| crystal | case | theory | surface interlayer relaxation Δd12/d0 (negative for contraction) [%] |
|---|---|---|---|
| Al-terminated Cmmm Al2Ti(001) with a flat, clean surface | primitive surface cell, with the a axis shorter than b | r2SCAN | -2.1 |
| Al-terminated D023 Al3Zr(001) with a flat, clean surface | cut with its top layer 2.14 Å above the next (Al/Zr) layer, primitive surface cell | r2SCAN | -3.8 |
| bare, flat fcc Cu(332) surface | primitive surface cell | r2SCAN | -18.6 |
| CsCl-type RhAl(110) with a flat, clean surface | primitive surface cell | r2SCAN | -0.1 |
| I4/mmm Al4Ca(100) with a flat, clean surface | primitive surface cell | r2SCAN | 0.3 |
| flat (110) face of IrAl in the CsCl structure, with no adatoms or overlayer | primitive surface cell | r2SCAN | 1.2 |
| C11b MoSi2(100) with a flat, clean surface | primitive surface cell | r2SCAN | -6.9 |
| Co-terminated fluorite CoSi2(100) with a flat, clean surface | primitive surface cell | r2SCAN | -7.2 |
| D022 Al3Hf(112) with a flat, clean surface | primitive surface cell | r2SCAN | -1.0 |
| L12 Ni3Si(111) with a flat, clean surface | primitive surface cell | r2SCAN | -1.0 |
| Pd-terminated Fe2P-type Pd2Si(11-20) with a flat, clean surface | cut with its top layer 0.69 Å above the next (Si) layer, primitive surface cell | r2SCAN | -22.2 |
| flat (010) face of NiSi in the MnP structure, with no adatoms or overlayer | primitive surface cell | r2SCAN | -6.0 |
| D513 Cu2Al3(11-20) with a flat, clean surface | primitive surface cell | r2SCAN | 1.3 |
| Mo-terminated A15 Mo3Al(110) with a flat, clean surface | cut with its top layer 0.87 Å above the next (Mo) layer, termination variant 1, primitive surface cell | r2SCAN | -15.9 |
| I4/mmm Pt2Si(112) with a flat, clean surface | 137 Å² surface cell | r2SCAN | -2.9 |
| bare, smooth C40-TaSi2 (10-11) facet ending in a silicon layer | cut with its top layer 0.67 Å above the next (Si) layer, primitive surface cell | r2SCAN | 0.3 |